DFT results

crystal  symmetry  method  density-of-states mass of the holes in HSE06 [mₑ]
Al3N4Y  Cm  HSE06 with spin-orbit coupling where it matters, at 300 K  5.80